First-principles data

At the DFT-r2SCAN level, CaHf2TeO8 (Cmmm) shows a shear modulus of 91.0 GPa, an E-modulus of 235 GPa, a Poisson's ratio (μ) of 0.29, a density of 7.15 g cm⁻³, an inverse volume compressibility of 187 GPa and a universal anisotropy factor AU of 1.5. According to DFT-r2SCAN, Ba4ZnIn3 (P4/mmm, #123) has a second-order elastic constant C11 of 35.6 GPa, a second-order elastic constant C12 of 17.8 GPa, a second-order elastic constant C13 of 18.4 GPa, a second-order elastic constant C33 of 36.6 GPa, a second-order elastic constant C44 of 21.4 GPa and a second-order elastic constant C66 of 21.7 GPa. According to DFT-r2SCAN, TiNi15Si4 (P4/mmm, #123) has a DOS at EF of 0.48 per eV per atom. According to DFT-r2SCAN, ScIr3Al2 (P4/mmm, #123) has a V/N of 14.4 Å3/atom. According to DFT-r2SCAN, Ru2IrGa3 (P4/mmm, #123) has an interband contribution to ε2 at 0.5 eV of 37, an interband contribution to ε2 at 0.75 eV of 13, an interband contribution to ε2 at 1 eV of 7.6, an interband contribution to ε2 at 1.25 eV of 6.4, an interband contribution to ε2 at 1.5 eV of 5.7 and an interband contribution to ε2 at 2 eV of 8.2. At the DFT-r2SCAN level, Rh2ZnSn4 (R-3m, #166) shows a Rh 4d PDOS at EF (states/eV/Rh atom) of 0.37, a Zn 3d PDOS at EF (states/eV/Zn atom) of 0.011, a Sn 5s PDOS at EF (states/eV/Sn atom) of 0.062 and a Sn 5p PDOS at EF (states/eV/Sn atom) of 0.35. At the DFT-r2SCAN level, Cu2Au3Zn2 (C2/m, #12) shows a V/N of 15.3 Å3/atom. According to DFT-r2SCAN, Sc5NSe4 (I4/m, #87) has a d(log moment)/d(log volume) of 0.87 and an inverse volume compressibility of 85.0 GPa. According to r2SCAN+rVV10, BaSr3Ni (I4mm) has a CIE L* of 81, a CIE a* of -2, a b* of 4 and a C*ab of 4. At the DFT-r2SCAN level, ZrCu5Al7 (Imm2, #44) shows a calculated energy band gap of 0.00 eV. According to DFT-r2SCAN, tetragonal mercuric oxide has an interband contribution to ε2 at 3 eV of 5.1 and an interband contribution to ε2 at 5 eV of 8.0. According to DFT-r2SCAN, Fe2CoIr5 (I4/mmm) has a mean Bader charge on iron atoms of 0.84 e, a mean Bader charge on cobalt atoms of 0.45 e and a mean Bader charge on iridium atoms of -0.42 e. According to DFT-r2SCAN, Hf2Zr2N3 (C2/m, #12) has a Hf 5d PDOS at EF (states/eV/Hf atom) of 0.56, a Zr 4d PDOS at EF (states/eV/Zr atom) of 0.43 and a N 2p PDOS at EF (states/eV/N atom) of 0.099. At the DFT-r2SCAN level, Hf6MnIr5 (Immm, #71) shows a Hf–Ir nearest-neighbor distance of 2.71 angstrom and a Hf–Mn nearest-neighbor distance of 2.80 angstrom. At the DFT-r2SCAN level, NaLi2Rh3O6 (C2/m, #12) shows an electron DOS mass mde of 3.2 mₑ, a NC (300 K) of 1.4e+20 per cm³, an energy separation to the next conduction band of 0.15 eV, an effective mass of holes of 6.2 mₑ, a mdh* of 13 mₑ and a valence-band effective DOS at 300 K of 1.1e+21 per cm³. At the DFT-r2SCAN level, Ti5MnFe4 (P4/mmm, #123) shows an inverse volume compressibility of 182 GPa.